Simulation summary

Calculations on the hydrogen–vacancy complex (H<sub>i</sub>–Va<sub>C</sub>) in 3C-carborundum (space group F-43m, No. 216) (3C polytype, charge 0, spin 1/2, about C2v symmetry, nucleus: C with 4 Si at 1.87 to 1.89 Å, 1.87 Å from the atom with the most spin, mean of 4 alike) with r²SCAN on HSE06 geometries (remark: in a test radical the isotropic part was over 25% off the all-electron value) yield an isotropic ¹³C hyperfine coupling constant of 9.24 MHz and an anisotropic ¹³C HFC A<sub>aniso</sub> (A∥ = A<sub>iso</sub> + 2A_aniso) of 2.11 MHz.